Formula	Symmetry	Theory	Formation enthalpy [eV per atom]	measured
rhombohedral Ag3IrTa2S6 (silver iridium tantalum sulfide)	R-3m	r2SCAN+rVV10	-0.7	-
hexagonal RbCu3Te3 (rubidium copper telluride)	P63/m	r2SCAN	-0.2	-
monoclinic LiP3S2	P21/m	r2SCAN	-0.3	-
orthorhombic Li2AuAlP2 (lithium gold aluminum phosphide)	Ibam	r2SCAN+rVV10	-0.6	-
monoclinic Li2Ni2TiO5 (lithium nickel titanium oxide)	C2	r2SCAN+U	-2.2	-
tetragonal STeZn2	I-42d	r2SCAN	-0.7	-
monoclinic Ba2F5NbO2	Cc	r2SCAN	-3.7	-
SrBr2	Pnma	r2SCAN+rVV10	-2.4	SrBr2 (P4/n): formation enthalpy = -717.6 kJ/mol, or -2.479 eV/atom (298 K)
trigonal NaSrAlH6 (sodium strontium aluminum hydride)	P3m1	r2SCAN	-0.4	-
tetragonal RbOsReO8 (rubidium osmium rhenium oxide)	I-4	r2SCAN	-1.6	-
monoclinic bismuthyl iodate	P21/c	r2SCAN+D4	-0.8	-
Ti5Tc2Zn	P4/mmm	r2SCAN	-0.4	-
tetragonal KGaSe2 (potassium gallium selenide)	I4/mcm	r2SCAN+rVV10	-1.1	-
rhombohedral KSn4P3 (potassium tin phosphide)	R-3m	r2SCAN+rVV10	-0.1	-
cubic BH3Li	Pa-3	r2SCAN	-0.4	-
orthorhombic Sr5In4N2 (strontium indium nitride)	Immm	r2SCAN+rVV10	-0.7	-
hexagonal intermetallic BaCaPb	P63/mmc	PBE	-0.5	-
orthorhombic RbAgBr2 (rubidium silver bromide)	Cmcm	r2SCAN+rVV10	-1.2	-
trigonal intermetallic YbGaAl	P-3m1	r2SCAN	-0.6	-
orthorhombic Cu2GeSe3	Imm2	r2SCAN+rVV10	-0.3	formation enthalpy = -174.5 kJ/mol (298 K, EMF)
hexagonal intermetallic KAu5	P6/mmm	r2SCAN	-0.2	-
orthorhombic lead monosulfide	Immm	r2SCAN	-0.6	PbS (Fm-3m): formation enthalpy = -100.4 kJ/mol, or -0.5203 eV/atom (298 K)
BiMnTe2I	P3m1	r2SCAN+rVV10	-0.5	-
trigonal Mg3Pd3InSb2 (magnesium palladium indium antimonide)	P3m1	r2SCAN	-0.6	-
monoclinic KNa4Cl5 (potassium sodium chloride)	C2/m	r2SCAN+rVV10	-2.2	-
rhombohedral plumbous oxide	R-3	PBE	-1.0	PbO (α, red, tetragonal, P4/nmm): formation enthalpy = -218.99 kJ/mol, or -1.1348 eV/atom (298.15 K)
hexagonal YSc2S3 (yttrium scandium sulfide)	P63/mmc	r2SCAN	-2.1	-
tetragonal intermetallic CsCd2	P4/nmm	r2SCAN	-0.1	-
tetragonal I2Mg9Se8	P-4m2	r2SCAN+rVV10	-1.4	-
rhombohedral Ca2ISi2	R-3m	r2SCAN+rVV10	-0.9	-
LuScTeO6	P312	r2SCAN+rVV10	-2.7	-
orthorhombic Na2CuP (sodium copper phosphide)	Cmcm	rev-vdW-DF2	-0.4	-